Simulation summary

formula; space group; case; functional; computed VBM–CBM gap [eV]; measured
NaBiZr2O6; Imm2; -; r²SCAN; 3.51; -
rutile SnO2; P42/mnm; +2.4% biaxial strain in the (110) plane; SCAN; 1.19; unstrained SnO2 (tetragonal, P42/mnm): band gap 3.6 eV
BaAu2Ga2; I4/mmm, tetragonal; -; SOGGA; 0.00; -
YCuSSe; P3m1; -; MS1; 1.47; -